Calculated properties

| Compound | Space group | Functional | Remark | Result |
|---|---|---|---|---|
| C2H18F6N8O2Si | P-1 | r²SCAN+rVV10 shifted to the HSE06 gap | - | refractive index at long wavelengths 1.50; electronic permittivity 2.26; refractive index at 589 nm 1.51; birefringence at long wavelengths 0.119; birefringence at 589 nm 0.126; Abbe number 66 |
| Rb4AgBr5 | I4 | r²SCAN+rVV10 | - | electron mass (in the ab plane) 0.41 m_e; electron mass (along c) 0.42 m_e |
| Sr2SbCl | I41/amd | r²SCAN + spin-orbit coupling | - | valence spin splitting 0.00 meV; valence spin splitting coefficient α 0.00 eV Å; conduction spin splitting 0.00 meV; conduction spin splitting coefficient α 0.00 eV Å |
| Zr3AuZn3 | Imm2 | r2SCAN meta-GGA | - | states at the Fermi level 0.63 per eV per atom |
| Ca3Y3Ni4 | Amm2 | r2SCAN meta-GGA | - | permittivity at 633 nm (ε1) -4.2; permittivity at 633 nm (ε2) 16 |
| Sc4GaS3 | I4/mmm | r2SCAN meta-GGA | - | electrons per atom (filled shells, S 3p) 4.8; band centre from the Fermi level (filled shells, S 3p) -5.12 eV |
| Zn4OF6 | P63mc | r2SCAN meta-GGA | - | field gradient Vzz (O) 1.15 ×10²¹ V/m²; field gradient's asymmetry (O) 0.00; quadrupole coupling size (O) 0.709 MHz; highest NQR line (O) 0.213 MHz |
| LiAgZrF6 | P-31c | r2SCAN meta-GGA | - | electron density of states mass 0.76 m_e; effective density of conduction states at 300 K 1.7e+19 per cm³; distance to the next conduction band 0.70 eV; hole mass 13 m_e; hole density of states mass 18 m_e; effective density of valence states at 300 K 2e+21 per cm³ |
| MgPd4Zn | C2/m | r2SCAN meta-GGA | - | volume 14.7 Å³ per atom |
| ordered Hg0.5Zn0.5O | Pna21 | r2SCAN meta-GGA | - | density 7.80 g/cm³ |
| Dy2ReB6 | Pbam | r2SCAN meta-GGA | - | unscreened plasma energy of free electrons 2.34 eV; least unscreened plasma energy over polarisations 1.31 eV; lowest plasmon 19.27 eV; sunlight absorbed by an opaque piece 56 %; daylight through a 10 nm film 31 %; width of hyperbolic range 0.00 eV |
| VMnRh4Ga2 | P4/mmm | r2SCAN meta-GGA | - | absorption of a small sphere in water (400 to 700 nm) 11 μm²/μm³; absorption of a small sphere in water (700 to 1350 nm) 4.0 μm²/μm³ |
| AgCuMgF6 | P-31c | r2SCAN meta-GGA | - | gap slope with pressure -30.5 meV/GPa; calculated gap slope with log volume 1.88 eV; calculated least direct gap slope with log volume 1.88 eV; log moment slope with log volume 0.75; hydrostatic bulk modulus 61.8 GPa |
| K2PtI2Br4 | I4/mmm | r²SCAN+rVV10 | - | hole mass (in the ab plane) 1.6 m_e; hole mass (along c) 0.59 m_e |
| SmMoO4F | P21/c | r2SCAN meta-GGA | - | elastic constant (C11) 130 GPa; elastic constant (C12) 66.3 GPa; elastic constant (C13) 60.4 GPa; elastic constant (C22) 134 GPa; elastic constant (C23) 51.9 GPa; elastic constant (C33) 147 GPa |
| Fr2CeAgBr6 | Fm-3m | r²SCAN+U | - | calculated least direct gap 2.06 eV; calculated band gap with spin-orbit coupling 2.02 eV |
| Ca8Pt2Bi | C2/m | r2SCAN meta-GGA | - | permittivity at 633 nm (ε1) -4.7; permittivity at 633 nm (ε2) 10 |
| BaIn2ZrF8 | P2/m | HSE06 hybrid DFT | - | calculated band gap 3.07 eV |
| Rb2Fe(SO4)2·6H2O | P21/c | r²SCAN+U | - | field gradient Vzz (S) -0.70 ×10²¹ V/m²; field gradient's asymmetry (S) 0.48; quadrupole coupling size (S) 1.18 MHz; highest NQR line (S) 0.611 MHz |
| Zn3BeO4 | Pmn21 | r2SCAN meta-GGA | - | electrons per atom (filled shells, Zn 3d) 9.9; band centre from the valence band top (filled shells, Zn 3d) -4.51 eV; electrons per atom (filled shells, O 2p) 5.3; band centre from the valence band top (filled shells, O 2p) -2.98 eV |
| Sc4GeTe2Se | P2/m | r2SCAN meta-GGA | - | interband ε2 (3 eV) 7.9; interband ε2 (5 eV) 7.8 |
| Ag6Zn5Al | Cmmm | r2SCAN meta-GGA | metallic, and in good metals electrons carry most of the heat | bulk over shear modulus 3.94; longitudinal sound speed 4.05 km/s; transverse sound speed 1.76 km/s; mean sound speed 1.99 km/s; Debye temperature 237 K; minimum lattice thermal conductivity 0.68 W/(m K) |
| CsAgSiO3 | C2/m | r2SCAN meta-GGA | - | distance to the next valence band 0.71 eV |
| CuNpSe2 | P21/c | r2SCAN meta-GGA | - | bulk over shear modulus 1.88; longitudinal sound speed 3.63 km/s; transverse sound speed 2.03 km/s; mean sound speed 2.26 km/s; Debye temperature 239 K; minimum lattice thermal conductivity 0.54 W/(m K) |
| Y4Si7 | Pmm2 | r2SCAN meta-GGA | - | states at the Fermi level per eV per atom of its element (Y 4d) 0.49; states at the Fermi level per eV per atom of its element (Si 3p) 0.19 |
| BaCrSi4O10 | P4/ncc | r²SCAN+U | - | mean Bader charge (Ba) 1.69 e; mean Bader charge (Cr) 1.47 e; mean Bader charge (Si) 3.35 e; mean Bader charge (O) -1.66 e |
| GdPuSe2 | R-3m | r²SCAN+rVV10 | - | energy of formation -2.01 eV per atom |
| C4H12I5N | C2/c | r²SCAN+rVV10 shifted to the HSE06 gap | - | refractive index at 589 nm (nearly perpendicular to the ab plane) 1.76; refractive index at 589 nm (along b) 5.69; refractive index at 589 nm (at 3° from a) 5.63 |
| KCoPO4·H2O | Pc | r²SCAN+U | - | Neel temperature 4.1 K; mean field temperature 10 K; Curie Weiss temperature -9.3 K; magnon bandwidth 1.9 meV; fastest magnon speed 1.2 km/s |
| ordered Rb0.5K0.5HCl2 | I422 | r2SCAN meta-GGA | - | electron mass (in the ab plane) 0.45 m_e; electron mass (along c) 0.43 m_e |
| Ca3Cu4Zn2 | C2/m | r2SCAN meta-GGA | - | electrons per atom (filled shells, Cu 3d) 9.8; band centre from the Fermi level (filled shells, Cu 3d) -3.14 eV; electrons per atom (filled shells, Zn 3d) 10; band centre from the Fermi level (filled shells, Zn 3d) -7.36 eV |
| Hf2Ni3PdAl2 | P-4m2 | r2SCAN meta-GGA | - | states at the Fermi level per eV per atom of its element (Hf 5d) 0.77; states at the Fermi level per eV per atom of its element (Ni 3d) 0.72; states at the Fermi level per eV per atom of its element (Pd 4d) 0.31; states at the Fermi level per eV per atom of its element (Al 3p) 0.38 |